B3LYP-D4/C-PCM with 12 explicit outer waters gives [CoF3(OH)(H2O)2]²⁻ in aqueous solution (spin-3/2 octahedral complex) an average bond distance r(Co–F) of 2.086 Å, an average cobalt–hydroxide bond distance of 2.052 Å, an average cobalt–water bond length of 2.229 Å, a number of H-bonds donated to outer-shell waters of 4 and a number of hydrogen bonds donated to the solute by outer-shell water molecules of 9.
B3LYP-D4/C-PCM with 12 explicit outer waters gives [CoF5(OH)]³⁻ in aqueous solution (octahedral coordination, spin multiplicity 5) (remark: a species may have a lower form) an average bond distance r(Co–F) of 1.973 Å, an average cobalt–hydroxide bond distance of 1.945 Å, a number of H-bonds donated to outer-shell waters of 1 and a number of hydrogen bonds donated to the solute by outer-shell water molecules of 11.